We ran r2SCAN+rVV10 on rescaled r2SCAN geometries on Cl trapped at a vacancy of Al in tetragonal TiAlN₂ (I4₁/amd, no. 141) (Cl among 6 N, 3 Ti and 1 Al, with one Ti atom shifted from its lattice site to one of Al, including vacancy formation, Cl₂ gas as the Cl source, removed Al referred to pure Al) (remark: not checked against measurements) and found that its solution energy without ZPE correction is 6.77 eV and its solution energy E_sol with r²SCAN ZPE is 6.82 eV.
We ran RPBE//rev-vdW-DF2 on the reaction SiH4* → SiH3* + H* on Si-terminated MnP-type RhSi(011) (axes b < a < c) precovered with 8.8 Cl per nm² (1.58 nm² cell) (remark: the saddle is mainly another motion than the bond's breaking; it binds differently on the clean surface) and found that its coverage-induced shift of the transition-state energy from its clean-surface value, both relative to the gas phase is 1.04 eV.